Relaxed structures from a DFT study of a free-standing 0.83 nm thick (110) film of HfSi2 (Cmcm); 14 atomic layers, both faces Si-terminated and cut 0.38 Å above the next Si layer

They can include metastable forms, forms that only their symmetry keeps from distorting, and reference structures, such as a clean host or a free molecule. Many lattices were held, and may come from another functional.

A film (4 Hf and 10 Si atoms), relaxed in PBEsol:
14
Lattice="3.6376 0 0 0 7.5188 0 0 0 22.5" pbc="T T F"
Si 2.728 6.673 7.457
Si 0.909 5.232 7.772
Si 2.728 2.664 8.684
Hf 0.909 0.54 9.097
Hf 2.728 5.165 9.863
Si 0.909 3.075 10.304
Si 2.728 0.326 11.048
Si 0.909 6.303 11.452
Si 2.728 3.554 12.196
Hf 0.909 1.464 12.637
Hf 2.728 6.089 13.403
Si 0.909 3.965 13.816
Si 2.728 1.397 14.728
Si 0.909 7.475 15.043

A film (4 Hf and 10 Si atoms), relaxed in r2SCAN:
14
Lattice="3.6376 0 0 0 7.5188 0 0 0 22.5" pbc="T T F"
Si 2.728 6.738 7.4
Si 0.909 5.359 7.72
Si 2.728 2.666 8.699
Hf 0.909 0.558 9.103
Hf 2.728 5.163 9.826
Si 0.909 3.071 10.297
Si 2.728 0.313 11.065
Si 0.909 6.316 11.435
Si 2.728 3.558 12.203
Hf 0.909 1.465 12.674
Hf 2.728 6.071 13.397
Si 0.909 3.963 13.801
Si 2.728 1.27 14.78
Si 0.909 7.409 15.1
